First-principles data

| Crystal | Case | Method | Remark | Isotropic part of the ⁸⁹Y hyperfine tensor [MHz] | Axial component b of the ⁸⁹Y hyperfine tensor (where A∥ = a + 2b) [MHz] |
|---|---|---|---|---|---|
| C-type Y₂O₃ | Cl_O, charge -1, spin 1, about C1 symmetry, nucleus: Y with 6 O at 2.23 to 2.37 Å, 3.53 Å from the atom with the most spin, mean of 2 alike | PBEsol on HSE06 geometries | hardly checked against measurements for such a metal; the orbital term is left out, and may be large; the isotropic part lacks core polarization | -13.0 | -1.55 |